formula & symmetry & system & functional & adsorbate height h_Cl measured from the film's topmost atom [Å] & shortest Cl–Pt adsorbate–substrate distance [Å] \\
\hline
Pt & Fm-3m & free-standing 1.13 nm thick (111) film, 5 atomic layers, with 7.5 Cl atoms/nm² adsorbed in an ordered layer on the top face & PBEsol & 2.27 & 2.27 \\